{"compound": "MoZrN2(11-20) surface", "space_group": "P-6m2", "system": "d_slab = 9.0 Å", "method": "PBE", "density of states within about 0.2 eV of the Fermi energy [states/eV per atom]": 0.668}